Ag4SiGeS6 in P1 was studied in r²SCAN, where its unit cell dimension a equals 6.530 Å, its b-axis length equals 6.664 Å, its c-axis length equals 7.003 Å, its mass density equals 4.631 g/cm^3, its nearest-neighbor distance averaged over all atoms equals 2.267 Å and its shortest S–neighbor distance in the first coordination shell equals 2.078 Å.

Within HSE, Sr3MoO6 in C2/m (at 10 GPa) is found to have a unit cell dimension a of 9.806 Å, a b-axis length of 5.708 Å, a c-axis length of 5.878 Å, a mass density of 5.511 g/cm^3, a nearest-neighbor distance averaged over all atoms of 2.047 Å and a shortest O–neighbor distance in the first coordination shell of 1.890 Å.

Within r²SCAN, ordered Cd0.8Zn0.2O in I4 is found to have a unit cell dimension a of 7.315 Å, a c-axis length of 4.691 Å, a mass density of 7.874 g/cm^3 and a nearest-neighbor distance averaged over all atoms of 2.215 Å.

Within HSE06+D3, AgAuCl4 in C2/m (+4.5% uniaxial strain along [001]) is found to have a unit cell dimension a of 7.375 Å, a b-axis length of 6.878 Å, a c-axis length of 7.859 Å, a mass density of 4.351 g/cm^3, a nearest-neighbor distance averaged over all atoms of 2.342 Å and a shortest Ag–neighbor distance in the first coordination shell of 2.628 Å.

Within HSE06+D3, Hf2SnS2Se4 in P3m1 (at 3 GPa) is found to have a unit cell dimension a of 3.666 Å, a c-axis length of 17.52 Å, a mass density of 6.971 g/cm^3, a nearest-neighbor distance averaged over all atoms of 2.596 Å, a shortest Hf–neighbor distance in the first coordination shell of 2.525 Å and a maximum distance from Hf to its first-shell neighbors of 2.647 Å.

Within r²SCAN, TiZnAl in P63/mmc (-1% uniaxial strain along [1-100]) is found to have a unit cell dimension a of 4.222 Å, a c-axis length of 5.883 Å, a mass density of 5.098 g/cm^3, a nearest-neighbor distance averaged over all atoms of 2.570 Å, a shortest Zn–neighbor distance in the first coordination shell of 2.437 Å and a maximum distance from Zn to its first-shell neighbors of 2.449 Å.

Within HSE06+D3, HfTiS3Se in Pm is found to have a unit cell dimension a of 6.021 Å, a b-axis length of 3.538 Å, a c-axis length of 6.124 Å, a mass density of 5.110 g/cm^3, a nearest-neighbor distance averaged over all atoms of 2.465 Å and an angle β between the conventional lattice vectors a and c of 90.10 degrees.

Ta9Nb2 in C2/m was studied in r²SCAN, where its unit cell dimension a equals 15.53 Å, its b-axis length equals 4.669 Å, its c-axis length equals 5.491 Å, its mass density equals 15.13 g/cm^3, its nearest-neighbor distance averaged over all atoms equals 2.848 Å and its angle β between the conventional lattice vectors a and c equals 90.15 degrees.

Within GGA-PBE, La5Ni2Ag2In2 in Pbam is found to have a unit cell dimension a of 8.309 Å, a b-axis length of 18.39 Å and a c-axis length of 3.746 Å.

Within r²SCAN, CrCdO6I in P-31c (no spin) is found to have a unit cell dimension a of 5.143 Å, a c-axis length of 9.573 Å, a mass density of 5.866 g/cm^3 and a nearest-neighbor distance averaged over all atoms of 1.955 Å.

Al3BAs3Sb in Amm2 (-2% uniaxial strain along [001]) was studied in HSE, where its unit cell dimension a equals 3.950 Å, its b-axis length equals 7.930 Å, its c-axis length equals 11.03 Å, its mass density equals 4.213 g/cm^3, its nearest-neighbor distance averaged over all atoms equals 2.294 Å and its shortest Sb–neighbor distance in the first coordination shell equals 2.357 Å.

Rb2CdZnF6 in Fm-3m was studied in GGA-PBEsol, where its unit cell dimension a equals 8.499 Å, its mass density equals 5.006 g/cm^3 and its nearest-neighbor distance averaged over all atoms equals 2.247 Å.